Computed values

Crystal	Symmetry	Method	Remark	E_mix (ref. Sn5HgSe6 and Pb5HgSe6, both C2/m) [meV per atom]
HgPb4SnSe6	C2	r2SCAN	doubtful: the cell and its end members may not have kept one structure	0.286